First-principles data

Zn4ThLa [Pmma, no. 51], 2/2 SL
functional: r2SCAN meta-GGA
average distance from La to its 14 nearest neighbors: 3.276 Å